Simulation summary

Crystal & Symmetry & Case & Functional & Remark & Specific surface energy [J m⁻²] \\
\hline
Ti3MoAl2 & P-3m1 & (10-10) surface, 15.4 Å film & EAM (force field) & - & 1.34 \\
ScAgTe$_{2}$ & P-42$_{1}$m & (100) surface, 13.4-Å-thick slab & PET-OMat-S (machine-learned potential) & - & 0.33 \\
MoCoSi & F-43m & (110) surface, 5.8-Å-thick slab & PET-OMat-S (machine-learned potential) & - & 1.95 \\
MgRh$_{2}$Zn$_{2}$ & P4/mbm & (100) surface, 13.8-Å-thick slab & DFT-LDA & doubtful: it includes the strain energy of another functional's geometry & 1.86 \\
FeSbSe & P21/c & (010) surface, 12.1 Å film & SCAN+rVV10 & doubtful: it includes the strain energy of another functional's geometry & 1.18 \\
BaBF5 & Pmn21 & (100) surface, 5.0 Å film & PBEsol+D3 & doubtful: it includes the strain energy of another functional's geometry & 0.39 \\
Li$_{2}$CaGe & Fm-3m & (110) surface, 9.3-Å-thick slab & HSE12s+SOC & doubtful: it includes the strain energy of another functional's geometry & 0.70 \\
Au$_{3}$Cu$_{2}$Zn$_{3}$ & P-62m & (10-10) surface, 18.1-Å-thick slab & vdW-DF3-opt1 & doubtful: it includes the strain energy of another functional's geometry & 1.25 \\
CsMo$_{3}$S$_{3}$ & P6$_{3}$/m & (0001) surface, 11.0-Å-thick slab & DFT (PBEsol) & - & 0.97 \\
TaTe$_{2}$Br$_{2}$ & C2/m & (110) surface, 11.1-Å-thick slab & HISS & doubtful: it includes the strain energy of another functional's geometry & -0.05 \\
Nb$_{8}$Au & I4/mmm & (101) surface, 12.7-Å-thick slab & MS1 & doubtful: it includes the strain energy of another functional's geometry & 2.49 \\
Sc$_{3}$NiC$_{4}$ & Immm & (100) surface, 3.4-Å-thick slab & r2SCAN+rVV10 & - & 2.20 \\
UAu$_{2}$Al$_{2}$ & Cmme & (110) surface, 8.5-Å-thick slab & rVV10 & not the ground state; doubtful: it includes the strain energy of another functional's geometry & 1.36 \\
PtAg & R-3m & (10-11) surface, 9.6 Å film & r2SCAN meta-GGA & - & 1.38 \\
MgTi & P4/nmm & (101) surface, 16.4 Å film & EAM (force field) & - & 0.90 \\
ordered In$_{0.5}$Ga$_{0.5}$S & C2/c & (100) surface, 11.7-Å-thick slab & HSE06 hybrid DFT & doubtful: it includes the strain energy of another functional's geometry & 0.03 \\
ordered K$_{1.5}$Na$_{1.5}$Bi & P3m1 & (11-20) surface, 14.1-Å-thick slab & DFT-LDA & doubtful: it includes the strain energy of another functional's geometry & 0.35 \\
ScIrGa & Pnma & (100) surface, 9.5 Å film & r2SCAN meta-GGA & - & 1.57 \\
Ti5Co & P63/mmc & (10-10) surface, 14.1 Å film & BEEF-vdW & doubtful: it includes the strain energy of another functional's geometry & 1.84 \\
CsKPdH2 & I4mm & (110) surface, 6.0 Å film & DFT (PBEsol) & - & 0.16 \\
BaPdZn$_{2}$ & R3m & (11-20) surface, 4.4-Å-thick slab & rev-vdW-DF2 & doubtful: it includes the strain energy of another functional's geometry & 0.73 \\
Mn$_{2}$Fe$_{3}$Al$_{3}$ & Immm & (010) surface, 7.9-Å-thick slab & MACE-MPA-0 (machine-learned potential) & - & 1.92 \\
TiVAs & P4/nmm & (100) surface, 7.1-Å-thick slab & PET-MAD-S 1.6 (machine-learned potential) & - & 2.21 \\
Y$_{8}$Al & I4/mmm & (110) surface, 14.8-Å-thick slab & r2SCAN meta-GGA & doubtful: it includes the strain energy of another functional's geometry & 1.05 \\
Ca$_{2}$Au$_{3}$Al$_{4}$Si$_{2}$ & Cmmm & (110) surface, 4.1-Å-thick slab & MS0 & doubtful: it includes the strain energy of another functional's geometry & 1.16 \\
MgIrP & Pnma & (100) surface, 6.4-Å-thick slab & r2SCAN+SOC & doubtful: it includes the strain energy of another functional's geometry & 1.22 \\
Zr$_{3}$CoNi$_{2}$Al$_{3}$ & P-62m & (10-10) surface, 5.9-Å-thick slab & HSE12 & doubtful: it includes the strain energy of another functional's geometry & 2.23 \\
Bi5Sb7 & Cm & (010) surface, 6.6 Å film & r2SCAN meta-GGA & - & 0.46 \\
ordered In$_{0.6}$Al$_{0.4}$P$_{0.2}$Sb$_{0.8}$ & R3m & (11-20) surface, 4.4-Å-thick slab & HSE06 hybrid DFT & doubtful: it includes the strain energy of another functional's geometry & 0.40 \\
MnAu$_{2}$Ag & I-4m2 & (100) surface, 8.0-Å-thick slab & HSE06 hybrid DFT & doubtful: it includes the strain energy of another functional's geometry & 1.08 \\
YZnGa3 & I4mm & (100) surface, 6.2 Å film & PET-OMAD-S (machine-learned potential) & - & 0.84 \\
HfCrP & Pnma & (001) surface, 11.2-Å-thick slab & r2SCAN meta-GGA & doubtful: it includes the strain energy of another functional's geometry & 2.23 \\